When tricarbonyl(cycloheptatriene)molybdenum adsorbed on a full inhibitor layer of aniline (bound by aniline → C6H6N* + ½ H2; 2.6 per nm²), less one molecule per cell, on clean (110) surface of molybdenum (1.54 nm² cell) is calculated with transition-state theory on r2SCAN+rVV10 (remark: not checked against measurements; the adsorbed molecule has taken so much charge that it has all but reacted; with estimated vibrations), the Arrhenius activation energy of molecular desorption (250 °C) is 5.43 eV, the log10 of the prefactor of molecular desorption in s⁻¹ (250 °C) is 21.3, the log10 of the rate constant of molecular desorption in s⁻¹ (150 °C) is -43.4, the log10 of the rate constant of molecular desorption in s⁻¹ (250 °C) is -31.0 and the log10 of the rate constant of molecular desorption in s⁻¹ (350 °C) is -22.6. When off-center O on Al's site in RuAl [Pm-3m] is calculated with r2SCAN + defect scattering theory (remark: not checked against measurements; it's magnetic in only some functionals), the residual resistivity in the dilute limit is 8.09 μΩ cm per at.%. When initially bare monoclinic ZrO2(-111), after replacing 5.3 O per nm² by S (1.33 nm² cell) is calculated with r2SCAN+rVV10, the mean Bader charge (added S bonded to 3 Zr) is -1.15 e and the mean S-Zr bond length (added S bonded to 3 Zr) is 2.611 Å. We ran rev-vdW-DF2 on CHC adsorbed on Ru(0001) precovered with 7.9 CO per nm² (1.02 nm² cell) and found that its net Bader charge on the adsorbate is -0.68 e, its work function change on adsorption is 0.14 eV and its highest harmonic wavenumber of the adsorbate is 3032 cm-1. When Ru on Cu's site in CuAl [C2/m] (the 4i Cu site whose nearest neighbor is Al at 2.38 Å, cell with β = 125°) is calculated with RPBE + defect scattering theory (remark: not checked against measurements), the residual resistivity in the dilute limit (averaged over directions) is 11.7 μΩ cm per at.%. We ran DFT-r2SCAN on La₃B₂N₄ [Immm] (r2SCAN structure, axes a < b < c) and found that its product ρλ of resistivity and mean free path (constant mean free path, along a) is 32.8 ×10⁻¹⁶ Ω m², its product ρλ of resistivity and mean free path (constant mean free path, along b) is 42.8 ×10⁻¹⁶ Ω m², its product ρλ of resistivity and mean free path (constant mean free path, along c) is 76.3 ×10⁻¹⁶ Ω m² and its product ρλ of resistivity and mean free path (constant mean free path, from the conductivity's mean over directions) is 44.8 ×10⁻¹⁶ Ω m². We ran rev-vdW-DF2 on a substitutional In atom in the top layer of Cu(110) (remark: this method missed its lab check on pure metals) and found that its substitution energy (In taken from gaseous InH3 minus 3/2 H2, Cu returned to solid Cu) is -2.93 eV and its segregation energy (from the like site 3.7 Å deep, negative if this site is favored) is -1.22 eV. When a Cl atom (bonded to Si, and to Hf of the surface) of intact adsorbed SiMe3Cl on hydroxylated monoclinic HfO2(-111), with 2.3 terminal OH and 2.3 bridging OH per nm² (coverage 0.76 per nm²) is calculated with r2SCAN ΔSCF on r2SCAN+rVV10 geometries (remark: not checked against measurements; at best metastable, as a reacted form is lower), the core-level Cl 2p3/2 binding-energy shift (relative to Cl bonded to Si in gaseous SiMe3Cl) is -0.05 eV, the initial-state part of the Cl 2p3/2 shift (relative to Cl bonded to Si in gaseous SiMe3Cl) is 1.30 eV and the final-state (screening) part of the Cl 2p3/2 shift (relative to Cl bonded to Si in gaseous SiMe3Cl) is -1.35 eV. When an In atom (bonded to 5 O; 3.06 Å from the defect) at interstitial H (charge -1; as H on metal; nearest metals Zn at 1.6 Å, Zn at 1.7 Å, Ga at 2.3 Å, Zn at 2.8 Å and In at 3.1 Å) in a-InGaZnO (In:Ga:Zn = 1:3:6) is calculated with LAK on r2SCAN geometries (remark: such values missed their lab check, which had only other elements; a learned potential made the glass; usually not the lowest form at this charge), the quadrupole coupling C_Q of ¹¹⁵In is -142 MHz. We ran r2SCAN+rVV10 on the reaction MoCl4* + H2 → MoHCl3* + HCl on Cu2O(100) with 5.6 bridging OH per nm² (a model of copper's native oxide), carrying the product of O-H* + MoCl5 → O-MoCl4* + HCl (1.43 nm² cell) and found that its length of the new Mo-H bond in the product is 1.69 Å. When Li replacing B (Li_{B}) in hexagonal BN is calculated with DD-RSH-CAM, the zero phonon line (electron capture at charge 0) is 3.58 eV, the relaxation energy (electron capture at charge 0) is 0.72 eV, the mean phonon energy (electron capture at charge 0) is 125 meV, the lower bound on the Huang Rhys factor (electron capture at charge 0) is 5.8, the classical barrier to nonradiative capture (electron capture at charge 0) is 2.84 eV and the emission peak if radiative (electron capture at charge 0) is 2.86 eV. When the gas-phase dissociative ionization e⁻ + Ta(NEt)Cl3 → TaCl3⁺ + NEt + 2 e⁻ is calculated with B2GP-PLYP-D3(BJ)//ωB97X-D3(BJ) (remark: not checked against measurements), the thermochemical threshold energy at 0 K is 14.00 eV. When the gas-phase dissociative ionization e⁻ + SH(OEt) → S(OEt) + H⁺ + 2 e⁻ is calculated with r2SCAN-D4//ωB97X-D3(BJ) (remark: not checked against measurements), the thermochemical threshold energy at 0 K is 16.74 eV. We ran DFT-r2SCAN on O interstitial in amorphous InGaZnO₄ (cooling rate 3 K/ps) (charge -2, as an oxide ion, with O bonded to In at 2.11 Å, Ga at 2.14 Å, In at 2.23 Å, In at 2.32 Å) (remark: a learned potential made the glass) and found that its highest harmonic wavenumber of the defect's atoms, with the host held is 526 cm-1 and its Bader charge of that O is -1.28 e. We ran r2SCAN+rVV10 on cation-deficient wurtzite Al₀.₇₅Sc₀.₂₅N with 2.08% of cation sites vacant to compensate Zr on 6.25% of cation sites ((0001) film at +2% biaxial strain, one quasi-random Al32Sc12Zr3N48 cell) and found that its mean Born effective charge of Al (perpendicular to c) is 2.66 e, its mean Born effective charge of Al (along c) is 2.83 e, its mean Born effective charge of Sc (perpendicular to c) is 2.98 e, its mean Born effective charge of Sc (along c) is 3.46 e, its mean Born effective charge of Zr (perpendicular to c) is 3.85 e and its mean Born effective charge of Zr (along c) is 4.70 e. We ran HISS on Mn replacing Ga (Mn_{Ga}) in beta-Ga₂O₃ (on the Ga site with 6 O neighbours at a mean 2.00 Å, net spin 4 μB at charge 0 and 5 μB at charge -1) (remark: the host also self-traps holes; such barriers missed their lab check, and real ones can be far lower) and found that its Marcus capture barrier (hole capture at charge -1) is 0.76 eV. We ran DFT (LDA) on tetragonal (P42/nmc) Hf0.5Zr0.5O2 with uncompensated vacancies on 6.25% of the O sites (stress-free, one quasi-random Hf16Zr16O60 cell) (remark: the same calculation in r2SCAN+rVV10 missed its lab check) and found that its mean static permittivity (at fixed strain) is 49.5, its lowest principal static permittivity (at fixed strain) is 20.4, its middle principal static permittivity (at fixed strain) is 60.8 and its highest principal static permittivity (at fixed strain) is 67.4. We ran rev-vdW-DF2 on the band of the antisymmetric C-H stretch of CH3 bonded to Si (6 modes per cell) at the reacting site after the step O-H* + SiMe3(NMe2) → O-SiMe3* + HNMe2 on hydroxylated bixbyite In2O3(111), with 3.4 bridging OH per nm² (1.8 nm² cell) (remark: not checked against measurements; the product may have lower forms) and found that its infrared intensity (per cell, field normal to the surface) is 31 km/mol. When the Σ25 (430)[001] symmetric tilt grain boundary in bcc Nb is calculated with PBEsol + Landauer transport (remark: the same calculation in r2SCAN missed its lab check), the specific resistance is 0.460 fΩ m², the mean electron reflection probability is 46.6 % and the Landauer conductance per area is 1.013 ×10¹⁵ S/m². When the step along [1-10] on the (110) surface of WSi2 (C11b structure, unreconstructed, one layer high, from the vicinal (2 2 -1) surface with terraces 15.6 Å wide, third lowest-energy edge termination in PBEsol at midway chemical potentials, whose least coordinated atom is W with 5 neighbours, with 1 fewer Si atom per period than the crystal and its terraces would have) is calculated with DFT-PBEsol (remark: the same calculation in r2SCAN+rVV10 missed its lab check; the unreconstructed terrace may be unstable against steps), the step formation energy per period (chemical potentials midway between the pure elements' limits) is 1865 meV, the step formation energy per length (chemical potentials midway between the pure elements' limits) is 411.5 meV/Å, the step formation energy per period (W-rich, at pure W's chemical potential) is 1530 meV and the step formation energy per period (Si-rich, at pure Si's chemical potential) is 2200 meV. When Si(111) with one H on each top Si atom (1.15 nm² cell) is calculated with HSE06//r2SCAN+rVV10, the highest occupied level of the slab's upper half (relative to vacuum) is -5.15 eV and the lowest unoccupied level of the slab's upper half (relative to vacuum) is -3.44 eV. When Hf₀.₅Zr₀.₅O₂:Sb (12.5 cat%) in the monoclinic P21/c phase with compensating V_O on 3.12% of sites (stress-free, one quasi-random Hf14Zr14Sb4O62 cell) is calculated with r2SCAN+rVV10 (remark: not checked against measurements), the mean optical permittivity is 4.96. We ran a collision-limit estimate on ωB97M(2)//PBE0-D3(BJ) on the gas-phase reaction BH2Br → BH2 + Br (remark: not checked against measurements) and found that its log10 of an upper bound on the high-pressure rate constant in s⁻¹ (200 °C) is -32.8, its log10 of an upper bound on the high-pressure rate constant in s⁻¹ (300 °C) is -24.2 and its log10 of an upper bound on the high-pressure rate constant in s⁻¹ (400 °C) is -18.1. We ran r2SCAN+rVV10//rev-vdW-DF2 on the reaction Mo(N(CH3)2)2(NH)* → Mo(N(CH3)2)2N* + H* on Mo/N-terminated β-Mo2N(001) (remark: this method puts whole depositions too far uphill) and found that its reaction energy (each species adsorbed separately) is -0.36 eV. We ran DFT-PBEsol on monoclinic HfO₂, space group P21/c, anion-doped with nitrogen (3.12% of anion sites) and containing 1.56% compensating oxygen vacancies (stress-free, Hf32O61N2 cell) (remark: not checked against measurements) and found that its mean optical permittivity is 5.03. We ran PBE0-D3(BJ)//ωB97X-D3(BJ) on gaseous HfCp (name: (cyclopentadienyl)hafnium) (remark: not checked against measurements; a ground state's spin is unsure) and found that its adiabatic ionization energy is 5.90 eV. When (benzene)(1,3-cyclohexadiene)ruthenium adsorbed on amorphous Si2N2O with 1.7 NH2, 3.4 OH and 3.4 NH per nm² (coverage 0.85 per nm², intact) is calculated with RPBE-D3//r2SCAN+rVV10 (remark: not checked against measurements; one small patch, and a learned potential made the glass; the surface is metastable, as it has a lower form), the adsorption energy (negative if bound) is -0.85 eV. We ran r2SCAN+rVV10 on GeH₄ on fluorinated alpha-Al₂O₃(0001) with 15.3 bridge-bonded F per nm² (coverage 0.73 per nm², intact) (remark: not checked against measurements) and found that its adsorption energy (negative if bound) is -0.16 eV. When H at the Σ5 (210)[001] symmetric tilt grain boundary in fcc Rh (interstitial, 6.19 solute atoms per nm²) is calculated with r2SCAN + Landauer transport (remark: this method missed its lab check on pure metals' clean boundaries; may not be converged), the specific resistance added to the clean boundary's is 0.011 fΩ m², the specific resistance is 0.320 fΩ m², the mean electron reflection probability is 43.0 % and the Landauer conductance per area is 1.343 ×10¹⁵ S/m². We ran DFT-r2SCAN on a Ga atom (bonded to 5 O; to 4 O without the defect; 3.42 Å from the defect) at interstitial H (charge -1; as H on metal; nearest metals Ga at 1.6 Å, Ga at 2.1 Å, Ga at 3.0 Å, Ga at 3.1 Å and Zn at 3.3 Å) in Ga-Zn-O in the amorphous phase (Ga:Zn at. ratio 5:1) (remark: such values missed their lab check; a learned potential made the glass; usually not the lowest form at this charge; includes a lasting rearrangement of the glass) and found that its quadrupole coupling C_Q of ⁷¹Ga is 12.1 MHz and its field-gradient asymmetry η is 0.77. We ran r2SCAN-D4//PBE0-D3(BJ) on the gas-phase reaction In(iPr-amd)3 + H2O → In(OH)(iPr-amd)2 + HiPr-amd (iPr-amd: N,N'-diisopropylacetamidinato) (remark: not checked against measurements) and found that its reaction enthalpy at 298 K is 41.8 kJ/mol. When the reaction Si-O + H2O → Si-OH + H-O of one molecule with one Si-O bond in amorphous organosilicate dielectric (SiCOH) averaging 0.67 methyl groups per silicon atom (simulated as Si₂₇C₁₈O₄₅H₅₄) (at one 1.62 Å bond picked as typical, with the attacked Si bonded to 3 O and 1 C, and the leaving O to 2 Si at an angle of 150° to the bond) is calculated with r2SCAN+rVV10 (remark: the glass is a bond-switching model), the zero-point correction to the energy of the molecule beside the bond before it reacts (relative to the free gas and the empty glass) is 0.09 eV and the zero-point correction to the reaction energy (from the free gas and the empty glass) is 0.11 eV.